Calculated properties

Crystal; Symmetry; Theory; Remark; Result
Ga1 P1 S2 Se2; #5; r²SCAN+D3(BJ); -; hole mass (harmonic mean over directions) 0.677 m_e
Bi2 Cs1 K1 O5; #1; DFT (LDA); doubtful; hole mass (harmonic mean over directions) 1.299 m_e
Bi2 Nb1 O10 Ta1; #38; r²SCAN+D3(BJ); doubtful; hole mass (harmonic mean over directions) 2.829 m_e
Pt3 Rb2 Te4; #69; DFT-r2SCAN; doubtful; hole mass (harmonic mean over directions) 0.497 m_e
MgSnN2; I-42d; DFT-r2SCAN; doubtful: two programs disagree under PBEsol; hole mass (harmonic mean over directions) 0.429 m_e
SiSbSe3; R-3; DFT-r2SCAN; -; hole mass (harmonic mean over directions) 0.579 m_e
SrH4O2Br2; C2/m; MS0; doubtful; hole mass (harmonic mean over directions) 2.369 m_e
Ca1 Ga2 N4 Zn2; #8; DFT-r2SCAN; -; hole mass (harmonic mean over directions) 0.506 m_e
RbCsZn2As2; P-3m1; DFT (LDA); -; "hole mass (harmonic mean over directions) 0.077 m_e; shear modulus (Hill average) 25.37 GPa; Young's modulus (Hill average) 62.25 GPa; elastic constant C11 99.48 GPa; elastic constant C12 30.86 GPa"
K1 Nb2 O6 Rb1; #160; AM05; doubtful; hole mass (harmonic mean over directions) 1.721 m_e
Li3SbSeS3; Cm; vdW-DF3-opt2; doubtful; hole mass (harmonic mean over directions) 0.759 m_e
H6 K1 Na4 Rb1; #12; DFT-PBEsol; doubtful; hole mass (harmonic mean over directions) 1.528 m_e
Rb3KH4; Cmmm; r²SCAN+D3(BJ); doubtful; hole mass (harmonic mean over directions) 0.993 m_e
Ac1 Cs1 F4; #123; WC; doubtful; hole mass (harmonic mean over directions) 3.224 m_e
K2TlAsF6; R3; DFT-PBEsol; -; hole mass (harmonic mean over directions) 1.192 m_e
Al2 Li2 Se1 Te3; #5; DFT-PBEsol; -; "hole mass (harmonic mean over directions) 0.451 m_e; shear modulus (Hill average) 13.62 GPa; Young's modulus (Hill average) 35.76 GPa; highest zone-centre vibration of the computed cell 354.9 cm⁻¹; Poisson's ratio (Hill average) 0.313; longitudinal speed of sound in a polycrystal 3.548 km/s"
Cl1 F2 Li1; #194; GAM; -; hole mass (harmonic mean over directions) 1.679 m_e
CsFeF6; R-3m; DFT-PBEsol; doubtful; hole mass (harmonic mean over directions) 5.400 m_e
Br1 Cd1 N1 Sr1; #166; DFT-PBEsol; doubtful; hole mass (harmonic mean over directions) 0.615 m_e
Au1 Ga1 S2; #9; mTASK; -; hole mass (harmonic mean over directions) 0.450 m_e
F2 I1 K1; #194; vdW-DF3-opt1; -; hole mass (harmonic mean over directions) 1.083 m_e
Pd4 Sb4 Zr3; #121; DFT-r2SCAN; doubtful; hole mass (harmonic mean over directions) 0.437 m_e
Al1 O1 P1 Se3; #1; DFT-PBEsol; doubtful; hole mass (harmonic mean over directions) 1.072 m_e
Ta2S5; C2/c; DFT-r2SCAN; -; hole mass (harmonic mean over directions) 0.443 m_e